initially bare Al(111), after adsorbing 3.6 O per nm², reaction 1/2 O2(g) → O(surface), 0.83 nm² cell by r²SCAN+rVV10 (remark: this method missed its lab check) → mean reaction energy (from zero up to this coverage) -4.79 eV, mean reaction energy (from 1.2 per nm² up to this coverage) -4.90 eV
fluorinated HfO2(-111) (monoclinic, rearranged, with F) following O → 2 F substitution at 1.5 sites/nm², reaction O(surface) + 2 HF(g) → 2 F(surface) + H2O(g), 1.31 nm² supercell by RPBE//r²SCAN+rVV10 (remark: not checked against measurements; a rebuilt layer, which a real surface needn't reach) → mean reaction energy (from zero up to this coverage) -1.21 eV, mean reaction energy (from 0.8 per nm² up to this coverage) -1.34 eV